{"compound": "tetragonal Al2SbAs", "space_group": "P-4m2, No. 115", "system": "P at the Sb position, an ordered alloy", "method": "HSE", "nearest-neighbour distance dNN of P (neighbour: Al), charge 0 [Å]": 2.42, "Δr(P) from the lattice site, q = 0 [Å]": 0.01}